r2SCAN meta-GGA gives the (113) surface of ThMg2Sn2 (space group P4/mmm) a specific surface energy of 0.69 J/m^2.
r2SCAN+rVV10 gives the Heusler AlZrCu₂ (331) surface a specific surface energy of 2.16 J/m^2.
r2SCAN meta-GGA gives the (111) surface plane of lithium nickel silicide (LiNi₂Si) (space group #225) (no spin) a specific surface energy of 1.50 J/m^2.
r2SCAN+rVV10 predicts that the (210) surface of La2SbTe (space group P4/mmm) has a specific surface energy of 0.86 J/m^2.
r2SCAN+rVV10 gives the intermetallic LaRhIn₂ (111) surface (space group #63) a specific surface energy of 1.26 J/m^2.
r2SCAN+rVV10 predicts that the Heusler Ga₂RhLi (331) surface has a specific surface energy of 1.30 J/m^2.
r2SCAN meta-GGA predicts that the intermetallic ScAuAl (112̄3) surface (space group #190) has a specific surface energy of 1.55 J/m^2.
r2SCAN meta-GGA predicts that the (110) surface of TiSi31 (space group I-43m) (remark: perhaps lowered by a distortion) has a specific surface energy of 1.51 J/m^2.